compound & case & theory & remark & result \\
\hline
gas-phase reaction SiMe2(NMe2)2 → SiMe2(NMe2) + NMe2 & - & a collision-limit estimate on CCSD(T)//PBE0-D3(BJ) & not checked against measurements & log₁₀ of the upper-bound high-pressure-limit rate coefficient in s⁻¹ at 200 °C -24.1; log₁₀ of the upper-bound high-pressure-limit rate coefficient in s⁻¹ at 300 °C -16.3; log₁₀ of the upper-bound high-pressure-limit rate coefficient in s⁻¹ at 400 °C -10.9 \\
gas-phase reaction [Hf(SH)4]2 → 2 Hf(SH)4 & - & a collision-limit estimate on CCSD(T)//PBE0-D3(BJ) & not checked against measurements & log₁₀ of the upper-bound high-pressure-limit rate coefficient in s⁻¹ at 200 °C 5.3; log₁₀ of the upper-bound high-pressure-limit rate coefficient in s⁻¹ at 300 °C 8.0; log₁₀ of the upper-bound high-pressure-limit rate coefficient in s⁻¹ at 400 °C 9.8 \\
gas-phase reaction YCl3(NHMe2) → YCl3 + HNMe2 & - & a collision-limit estimate on ωB97M(2)//PBE0-D3(BJ) & not checked against measurements & log₁₀ of the upper-bound high-pressure-limit rate coefficient in s⁻¹ at 200 °C -0.1; log₁₀ of the upper-bound high-pressure-limit rate coefficient in s⁻¹ at 300 °C 3.1; log₁₀ of the upper-bound high-pressure-limit rate coefficient in s⁻¹ at 400 °C 5.3 \\
gas-phase reaction RhCp(C4H6) → Rh(C4H6) + Cp & C4H6: butadiene & a collision-limit estimate on r²SCAN-D4//PBE0-D3(BJ) & not checked against measurements & log₁₀ of the upper-bound high-pressure-limit rate coefficient in s⁻¹ at 200 °C -26.5; log₁₀ of the upper-bound high-pressure-limit rate coefficient in s⁻¹ at 300 °C -18.2; log₁₀ of the upper-bound high-pressure-limit rate coefficient in s⁻¹ at 400 °C -12.4 \\
the gas-phase reaction MoF5(OMe) → MoF5 + OMe & - & a collision-limit estimate on ωB97M(2)//PBE0-D3(BJ) & not checked against measurements & log₁₀ of the upper-bound high-pressure-limit rate coefficient in s⁻¹ at 200 °C -10.7; log₁₀ of the upper-bound high-pressure-limit rate coefficient in s⁻¹ at 300 °C -5.5; log₁₀ of the upper-bound high-pressure-limit rate coefficient in s⁻¹ at 400 °C -1.8 \\
gas-phase reaction ZrF4(OH2) → ZrF4 + H2O & - & a collision-limit estimate on ωB97M-V//PBE0-D3(BJ) & not checked against measurements & log₁₀ of the upper-bound high-pressure-limit rate coefficient in s⁻¹ at 200 °C 8.5; log₁₀ of the upper-bound high-pressure-limit rate coefficient in s⁻¹ at 300 °C 9.8; log₁₀ of the upper-bound high-pressure-limit rate coefficient in s⁻¹ at 400 °C 10.6 \\
gas-phase reaction HfCl3(OSiH3) → HfCl3 + OSiH3 & - & a collision-limit estimate on ωB97M(2)//PBE0-D3(BJ) & not checked against measurements & log₁₀ of the upper-bound high-pressure-limit rate coefficient in s⁻¹ at 200 °C -46.1; log₁₀ of the upper-bound high-pressure-limit rate coefficient in s⁻¹ at 300 °C -34.8; log₁₀ of the upper-bound high-pressure-limit rate coefficient in s⁻¹ at 400 °C -26.8 \\
gas-phase reaction MoO2Cl2 → MoO2Cl + Cl & - & a collision-limit estimate on ωB97M(2)//PBE0-D3(BJ) & not checked against measurements & log₁₀ of the upper-bound high-pressure-limit rate coefficient in s⁻¹ at 200 °C -28.1; log₁₀ of the upper-bound high-pressure-limit rate coefficient in s⁻¹ at 300 °C -20.1; log₁₀ of the upper-bound high-pressure-limit rate coefficient in s⁻¹ at 400 °C -14.6 \\
gas-phase reaction ZrCp2Me2 → ZrCp2Me + Me & - & a collision-limit estimate on ωB97M(2)//PBE0-D3(BJ) & not checked against measurements & log₁₀ of the upper-bound high-pressure-limit rate coefficient in s⁻¹ at 200 °C -9.9; log₁₀ of the upper-bound high-pressure-limit rate coefficient in s⁻¹ at 300 °C -5.0; log₁₀ of the upper-bound high-pressure-limit rate coefficient in s⁻¹ at 400 °C -1.5 \\
gas-phase reaction [SiH2]2 → 2 SiH2 & - & a collision-limit estimate on CCSD(T)//PBE0-D3(BJ) & not checked against measurements & log₁₀ of the upper-bound high-pressure-limit rate coefficient in s⁻¹ at 200 °C -10.6; log₁₀ of the upper-bound high-pressure-limit rate coefficient in s⁻¹ at 300 °C -5.8; log₁₀ of the upper-bound high-pressure-limit rate coefficient in s⁻¹ at 400 °C -2.5 \\
gas-phase reaction In(NMe2)(OiPr)2 → In(NMe2)(OiPr) + OiPr & - & a collision-limit estimate on ωB97M(2)//PBE0-D3(BJ) & not checked against measurements & log₁₀ of the upper-bound high-pressure-limit rate coefficient in s⁻¹ at 200 °C -14.3; log₁₀ of the upper-bound high-pressure-limit rate coefficient in s⁻¹ at 300 °C -8.2; log₁₀ of the upper-bound high-pressure-limit rate coefficient in s⁻¹ at 400 °C -3.9 \\
gas-phase reaction Co(C2Me2)(CO)2(NO) → Co(C2Me2)(CO)(NO) + CO & C2Me2: 2-butyne & a collision-limit estimate on ωB97M-V//PBE0-D3(BJ) & not checked against measurements; the functionals disagree widely; spin-contaminated & log₁₀ of the upper-bound high-pressure-limit rate coefficient in s⁻¹ at 200 °C 12.2; log₁₀ of the upper-bound high-pressure-limit rate coefficient in s⁻¹ at 300 °C 13.0 \\
gas-phase reaction InH2Me → InH2 + Me & - & a collision-limit estimate on CCSD(T)//PBE0-D3(BJ) & not checked against measurements & log₁₀ of the upper-bound high-pressure-limit rate coefficient in s⁻¹ at 200 °C -12.3; log₁₀ of the upper-bound high-pressure-limit rate coefficient in s⁻¹ at 300 °C -7.1; log₁₀ of the upper-bound high-pressure-limit rate coefficient in s⁻¹ at 400 °C -3.5 \\
gas-phase reaction Hf(MeCp)2Me(OMe) → Hf(MeCp)2Me + OMe & - & a collision-limit estimate on ωB97M-V//PBE0-D3(BJ) & not checked against measurements & log₁₀ of the upper-bound high-pressure-limit rate coefficient in s⁻¹ at 200 °C -29.5; log₁₀ of the upper-bound high-pressure-limit rate coefficient in s⁻¹ at 300 °C -21.0; log₁₀ of the upper-bound high-pressure-limit rate coefficient in s⁻¹ at 400 °C -15.0 \\
gas-phase reaction SiF3(NHMe) → SiF3 + NHMe & - & a collision-limit estimate on ωB97M(2)//PBE0-D3(BJ) & not checked against measurements & log₁₀ of the upper-bound high-pressure-limit rate coefficient in s⁻¹ at 200 °C -33.2; log₁₀ of the upper-bound high-pressure-limit rate coefficient in s⁻¹ at 300 °C -24.1; log₁₀ of the upper-bound high-pressure-limit rate coefficient in s⁻¹ at 400 °C -17.7 \\
gas-phase reaction Sn(NH2)3(NMe2) → Sn(NH2)3 + NMe2 & - & a collision-limit estimate on PBE0-D3(BJ) & not checked against measurements & log₁₀ of the upper-bound high-pressure-limit rate coefficient in s⁻¹ at 200 °C -5.5; log₁₀ of the upper-bound high-pressure-limit rate coefficient in s⁻¹ at 300 °C -1.1; log₁₀ of the upper-bound high-pressure-limit rate coefficient in s⁻¹ at 400 °C 1.9 \\